Simulation summary

crystal  symmetry  case  theory  remark  result
H loss from SiH3Cl* to give SiH2Cl* and H* on the Si-terminated (111) facet of C54-type TiSi2 already carrying 8.8 Si adatoms per nm²  -  supercell area of 1.36 nm²  optB88-vdW//rev-vdW-DF2  the same calculation in rev-vdW-DF2 missed its lab check on clean surfaces' barriers  activation energy from the adsorbed reactant 1.03 eV; E_TS − E(separately adsorbed products) 1.48 eV; transition-state level on the energy profile, with the gas-phase reactant as zero 0.63 eV
clean Pt(111) surface  -  reaction Ru(tmm)(CO)3 → Ru(tmm)(CO)2* + CO* (Ru(tmm)(CO)3 = tricarbonyl(trimethylenemethane)ruthenium) at a full inhibitor layer of aniline (bound by aniline → aniline*; 1.8 per nm²), less one molecule per cell,, A = 1.67 nm², P = 10 Pa  transition-state theory on rev-vdW-DF2//r2SCAN+rVV10  not checked against measurements; the product can fall back, so it assumes a further step that takes 1 s; with estimated vibrations  log10 of the net rate per site in s⁻¹ at 150 °C, for this reaction in the absence of competing ones 2.4; log10 of the net rate per site in s⁻¹ at 250 °C, for this reaction in the absence of competing ones 2.2; log10 of the net rate per site in s⁻¹ at 350 °C, for this reaction in the absence of competing ones 2.1
dissociative electron capture by gaseous FCN to give CF⁻ and atomic nitrogen  -  parent molecule: cyanogen fluoride  B2GP-PLYP-D3(BJ)//ωB97X-D3(BJ)  not checked against measurements  0 K thermochemical limit for the reaction 6.77 eV
bare monoclinic ZrO2(-111)  -  etch step CH2F2(g) → CH2F (on 1 O) + F (on 1 Zr) (CH2F2 breaking its C-F bond), 1.33 nm² cell  transition-state theory on r2SCAN+rVV10  not checked against measurements  common logarithm of the rate in s⁻¹ per empty site for crossing the barrier from the gas at 1 Torr and 250 °C -4.5; common logarithm of the rate in s⁻¹ per empty site for crossing the barrier from the gas at 1 Torr and 600 °C -1.9; log10 k (k in s⁻¹, reaction from the adsorbed state, 25 °C) -10.3; log10 k (k in s⁻¹, reaction from the adsorbed state, 250 °C) -0.3; log10 k (k in s⁻¹, reaction from the adsorbed state, 600 °C) 5.0
Mo(110), with half a layer of O in threefold hollows (2×1)  -  etch step HCl(g) → Cl (on 3 Mo) + H (on 1 O) (HCl splitting its H-Cl bond, starting over Mo and O), 1.12 nm² supercell  rev-vdW-DF2//r2SCAN+rVV10  not checked against measurements  ΔE_ads before reaction (negative if bound) -0.34 eV; ΔE from the separated reactants to the product -1.31 eV
orthorhombic RhSi  Pnma  O interstitial (O_i), lowest-energy site, O coordinated by 3 Si and 1 Rh  DFT-r2SCAN  -  QTAIM atomic charge q(O) -1.65 e; volume of the O atom's Bader basin 9.7 Å3
In-Zn-O in the amorphous phase (In:Zn at. ratio 1:5)  -  Zn atom (bonded to 4 O; 3.95 Å from the defect) at an O vacancy holding one H (charge -1; as H on metal; the missing O was bonded to 4 Zn; nearest metals Zn at 1.8 Å, Zn at 1.9 Å, Zn at 2.2 Å, Zn at 2.8 Å and Zn at 3.4 Å)  LAK on r2SCAN geometries  such values missed their lab check; a learned potential made the glass; it may ionize in a larger cell; metals trap two of the electrons, and in HSE06 such forms are almost never as stable as charge +1  ⁶⁷Zn quadrupole coupling constant (C_Q) -19.7 MHz
dissociation of adsorbed SiClCH3 into SiCH3* and Cl* on Si-terminated t-WSi2(112) (tetragonal)  -  -  harmonic transition-state theory on r2SCAN+rVV10//rev-vdW-DF2  the same calculation in rev-vdW-DF2 missed its lab check on barriers  log10 k_fwd (s⁻¹) at 200 °C 8.5; log10 k_fwd (s⁻¹) at 300 °C 9.2; log10 k_fwd (s⁻¹) at 400 °C 9.7; log10 of the reverse rate constant in s⁻¹ at 300 °C, per site at unit coverages 6.1
initially bare Si(100), with buckled dimers (p(2×2)), after adsorbing 13.5 H per nm²  -  1.18 nm² cell  HSE06//r2SCAN+rVV10  a rebuilt layer, which a real surface needn't reach; r2SCAN+rVV10 missed its lab check on level shifts  surface-modification-induced change in vacuum level relative to the electrostatic potential at the slab center -0.33 eV
free pair of neutral titanium and molybdenum atoms  -  head-on impact, CM-frame energies, lowest electronic state obtained  scalar-relativistic r2SCAN  not checked against measurements; r2SCAN's free Ti atom has a configuration that isn't the lowest in CCSD(T)  internuclear separation at closest approach for E = 1 eV 1.579 Å; internuclear separation at closest approach for E = 3 eV 1.519 Å; internuclear separation at closest approach for E = 10 eV 1.389 Å; internuclear separation at closest approach for E = 30 eV 1.224 Å; internuclear separation at closest approach for E = 100 eV 1.003 Å
aqueous [Ga(NO2)(H2O)5]²⁺  -  octahedral, singlet, ligand bound by 1 O; ligand, in any protonation state: nitrite  B3LYP-D4/C-PCM with no outer waters  -  length of the O–H bond to the most positive H atom 0.974 Å; E_ZPE 359.9 kJ/mol; number of atoms directly bonded to the gallium atom 6
fluorinated monoclinic HfO2(-111) surface at a F coverage of 18.3 nm⁻²  -  reaction Hf* + 4 F* + Hdmae(g) → Hf vacancy + HfF3(dmae)(g) + HF(g) (dmae = 2-dimethylaminoethoxide) at a top Hf atom (originally bonded to already come out onto the surface, 6.3 Å from its site, and has 6 F), reconstructed surface, 1.31 nm² cell  ωB97M-V//r2SCAN+rVV10  r2SCAN+rVV10 missed its lab check on which materials etch; the surface has many rebuilt forms, and lower ones may exist; the surface is metastable, as it has a lower form  overall reaction energy, normalized per atom removed 2.56 eV
HfCl4 adsorbed on Ge(100)-(2×1), with one Cl on each dimer atom  -  coverage 0.78 per nm², intact  r2SCAN+rVV10  not checked against measurements  E_slab+ads − E_slab − E_ads,free -0.40 eV
gas-phase dissociative electron attachment e⁻ + ZnH(OEt) → Zn(OEt)⁻ + H  -  -  ωB97M-V//ωB97X-D3(BJ)  not checked against measurements  0 K thermochemical limit for the reaction 1.78 eV
hexagonal PtBa  P63/mmc  after r2SCAN structural relaxation  r2SCAN + Boltzmann transport with a constant mean free path  not checked against measurements  relative resistivity change in a transverse magnetic field (orbital effect, averaged over three axes, B times mean free path of 100 T nm) 3.8 %; relative resistivity change in a transverse magnetic field (orbital effect, averaged over three axes, B times mean free path of 1000 T nm) 89 %; orbital LMR at B × MFP = 100 T nm (mean of three axes) 1.7 %; orbital LMR at B × MFP = 1000 T nm (mean of three axes) 28 %
bare W(110)  -  reaction Ru(tmm)(CO)3 → C7H5O3Ru* + H* (by C-H scission; Ru(tmm)(CO)3 = tricarbonyl(trimethylenemethane)ruthenium) at a full inhibitor layer of butanal (bound by butanal → C4H7O* + ½ H2; 4.0 per nm²), less one molecule per cell,, 1.48 nm² cell  r2SCAN+rVV10  not checked against measurements; no path to this product was searched; the inhibitors move aside, over an unknown barrier  energy of the adsorbed products relative to the separated reactants -2.63 eV
Al on graphene (one adsorbed atom)  -  -  transition-state theory on rev-vdW-DF2 with r2SCAN+rVV10's prefactor  the same calculation in r2SCAN+rVV10 missed its lab check on barriers; only a scale, as the barrier is under 3 kT  k_hop per path along the easiest direction (T = 100 °C) 1.2e+11 s⁻¹; k_hop per path along the easiest direction (T = 250 °C) 2.8e+11 s⁻¹; k_hop per path along the easiest direction (T = 400 °C) 4.5e+11 s⁻¹
β-ZrF4(100) with one added ZrF4 unit  -  reaction Zr* + 4 F* + Ga(NMe2)3(g) → ZrF3(NMe2)(g) + GaF(NMe2)2(g) at the added Zr atom (originally bonded to 6 F), 1.54 nm² cell  r2SCAN+rVV10  this method missed its lab check on which materials etch  overall reaction energy, normalized per atom removed 2.43 eV
bare TiN(100)  -  inhibitor layer of pivalic acid (bound by tBuCOOH → C5H9O2* + ½ H2), 1.78 nm² cell  optB88-vdW//r2SCAN+rVV10  r2SCAN+rVV10 missed its lab check on layers' densities and losses; its electronic state is in doubt  reaction energy per molecule for raising the grafting density from 3.4 to 3.9 nm⁻² -0.85 eV; reaction energy per molecule for raising the grafting density from 3.9 to 4.5 nm⁻² 0.36 eV
amorphous SiO2 surface bearing 4.1 OH groups per nm²  -  reaction [C4H9O3P]H* + RuCp2 → [C4H9O3P]Ru(C5H5)* + CpH (RuCp2 = bis(cyclopentadienyl)ruthenium) at a full inhibitor layer of butylphosphonic acid (bound by BuPO3H2 + OH* → PC4H10O3* + H2O; 3.4 per nm²), less one molecule per cell,, A = 1.45 nm², P = 10 Pa  transition-state theory on r2SCAN+rVV10  not checked against measurements; one patch of a glass that a learned potential made; the slab has a lower form; with estimated vibrations  log10 of the net rate per site in s⁻¹ at 150 °C, for this reaction in the absence of competing ones -15.6; log10 of the net rate per site in s⁻¹ at 250 °C, for this reaction in the absence of competing ones -12.8; log10 of the net rate per site in s⁻¹ at 350 °C, for this reaction in the absence of competing ones -10.8
4H-SiC(11-20) slab with H atoms on the remaining surface sites  -  band of the Si-H stretch of SiH bonded to three C (the higher in wavenumber of 2 such; 2 modes per cell) at the reacting site after the step SiH4(g) → SiH3* + H* (at two bonded surface atoms (bare Si and bare C)), 1.1 nm² surface cell  r2SCAN+rVV10  the product may have lower forms  mean length of the bonds involved in the stretch 1.481 Å; bond-parallel Cartesian force constant k_∥ between the two bonded atoms 16.2 eV/Å²
hexagonal La2O3  P-3m1  Mn-for-La substitution (Mn_La), total magnetic moment 2 μB for q = +2 and 3 μB for q = +1  DFT-HSE06  one charge is never the lowest (negative U)  (+2/+1) double donor level above the valence band 1.54 eV; (+2/+1) double donor level below the conduction band 3.70 eV
InGaZnO4 in the amorphous state  -  In atom (bonded to 5 O; 3.73 Å from the defect) at an O vacancy holding two H (charge 0; as two H on metals; the missing O was bonded to 1 In, 1 Ga and 1 Zn; nearest metals Ga at 1.9 Å, Zn at 2.3 Å, In at 2.5 Å, Ga at 2.8 Å and Ga at 3.1 Å)  DFT-r2SCAN  such values missed their lab check, which had only other elements; a learned potential made the glass; includes a lasting rearrangement of the glass  C_Q(¹¹⁵In) 236 MHz; EFG tensor asymmetry 0.54
Si2N2O in the amorphous state  -  reaction Si-N + HBr → Si-Br + H-N of one molecule with one Si-N bond, at one 1.78 Å bond picked as typical, with the attacked Si bonded to 1 O and 3 N, and the leaving N to 3 Si at angles of 123° and 123° to the bond, before the molecule comes  r2SCAN+rVV10  a learned potential made the glass  attacked-Si Bader charge 3.12 e; atoms-in-molecules (AIM) net charge of the leaving nitrogen -2.29 e
diffusion of the Sc vacancy along the coincidence interface of Al3Sc(111) with Si-terminated 3C-SiC(111)  -  matched at 4:13 surface cells, rotated by 13.9°, SiC strained by 4.1% and 4.1%  DFT-r2SCAN  this method missed its lab check; an idealized interface  energy barrier to migration along [10-1] 2.46 eV; energy barrier to migration along [-12-1] 2.46 eV; migration barrier along the easiest direction, referenced to bulk -1.42 eV; migration barrier in the easiest direction minus the bulk's, plus the segregation energy -2.00 eV
the aqueous equilibrium [NbOF(OH)3(H2O)]⁻ ⇌ [NbOF(OH)4]²⁻ + H⁺  -  -  r2SCAN-D4/SMD//B3LYP-D4 with 12 explicit outer waters  the same calculation in ωB97M-V/SMD missed its lab check; the method's mean absolute error on like measurements is 2.6 log units  pKa value at 25 °C 4.6
reaction NiCp2(g) + 4 SiH3Cl(g) → NiSi2(s) + 2 CpH(g) + 2 SiCl2(g) + 5 H2(g)  -  -  optB88-vdW//rev-vdW-DF2  this method missed its lab check, putting depositions too far uphill  reaction energy (electronic) 0.61 eV; ΔG_rxn (200 °C, each gas at 1 bar) -1.82 eV; ΔG_rxn (300 °C, each gas at 1 bar) -2.29 eV; ΔG_rxn (400 °C, each gas at 1 bar) -2.76 eV
SiBCN (amorphous, 8 at% H, model formula Si28B24N54C8H10)  -  one Ne atom, at the minimum-energy site of one simulation cell, centre 2.57 Å from the closest atom of the guest-free glass, closest contact Ne···H = 2.58 Å  PBE0-D3(BJ) on r2SCAN+rVV10 geometries  not checked against measurements; the glass is a bond-switching model  binding energy of the dissolved species in the host (free gas as zero, negative if bound) -0.08 eV
isolated Ru adatom on Ru(0001) with in-surface Zr at a concentration of 1/4 ML  -  -  transition-state theory on PBEsol with r2SCAN+rVV10's prefactor  not checked against measurements; the added element's arrangement is assumed  k_hop per path along the easiest direction (T = 25 °C) 2.2e-10 s⁻¹; k_hop per path along the easiest direction (T = 100 °C) 6.4e-06 s⁻¹; k_hop per path along the easiest direction (T = 250 °C) 0.80 s⁻¹; k_hop per path along the easiest direction (T = 400 °C) 530 s⁻¹
nitrided Si(110)/SiO2 stack  -  Si dangling bond (backed by three Si, a centre of the Pb family) (charge 0; spin moment 1 μB; 1.0 Å into the Si from the interface; nearest its centre are Si at 0.0 Å, Si at 2.3 Å and Si at 2.3 Å) in a stack  PBEsol on HSE06 geometries  atoms' shifts narrowly missed their lab check; one small model of the interface  change in initial-state Si 2p binding energy caused by the defect at one atom 0.0 Å from its centre 0.12 eV; initial-state ΔBE(Si 2p) due to the defect (avg. of 2 atoms, lower ΔBE of 2 site types 2.3 Å from defect center) 0.00 eV; initial-state contribution to the defect-induced Si 2p binding-energy shift ΔE_B of an individual atom 2.3 Å from the defect center (algebraically higher of 2 distinct shifts at that distance) 0.06 eV; change in initial-state O 1s binding energy caused by the defect at one atom 3.2 Å from its centre -0.01 eV; change in initial-state O 1s binding energy caused by the defect at one atom 3.4 Å from its centre 0.01 eV; change in initial-state Si 2p binding energy caused by the defect at one atom 3.7 Å from its centre 0.05 eV
one Mg atom on substrate-free graphene with a complex of one C vacancy and 3 N substitutionals on its rim sites  -  adatom at its binding site  r2SCAN+rVV10  -  electrons lost by Mg according to Bader charge analysis 1.26 e; Hirshfeld spin population of Mg, N↑ − N↓ 0.51 μB; total magnetization 0.78 μB; shortest Mg-N distance 1.99 Å
clean, flat fcc Ir(221) surface  -  smallest surface unit cell  PBEsol + spin-orbit coupling + Boltzmann transport  the same calculation in r2SCAN missed its lab check  diffuse scattering fraction 1 - p (0 for specular scattering) 0.682; excess resistivity × film thickness per surface, thick-film limit, mean over current directions 4.64 μΩ cm nm; thickness-normalized surface resistivity contribution, Δρ·t per surface, thick film, [1-10] current direction 3.49 μΩ cm nm; thickness-normalized surface resistivity contribution, Δρ·t per surface, thick film, [11-4] current direction 5.79 μΩ cm nm; surface diffuseness 1 − p of the unrelaxed structure (0 = fully specular) 0.667; (ρ − ρ_bulk)·d per surface of a thick film in the fully diffuse limit 6.80 μΩ cm nm